When Al3GaGe2O10 [Cm, no. 8] is calculated with r2SCAN, the formation energy per atom is -2.56 eV per atom.

We ran PBEsol on Zn2Cr3O8 (zinc chromium oxide) [C2/m, no. 12] and found that its formation energy per atom is -1.75 eV per atom.

When Ti7Sn4 [R-3m] is calculated with r2SCAN, the formation energy per atom is -0.35 eV per atom.

We ran r2SCAN on MgCd3Te3Se [R3m, no. 160] and found that its formation energy per atom is -0.74 eV per atom.

We ran r2SCAN on the La-Rh-Ga compound La3Rh4Ga2 [C2/m, no. 12] and found that its formation energy per atom is -0.83 eV per atom.

We ran LDA on Ag7Cu [Cmmm] (remark: doubtful: it includes the strain energy of another functional's geometry) and found that its formation energy per atom is 0.05 eV per atom.

We ran r2SCAN on Cu2Ge3O8 [C2/m, no. 12] (remark: not the ground state) and found that its formation energy per atom is -1.41 eV per atom.

When the Ru-Rh compound RuRh3 [I4/mmm, no. 139] is calculated with r2SCAN+rVV10 (remark: doubtful: it includes the strain energy of another functional's geometry), the formation energy per atom is 0.03 eV per atom.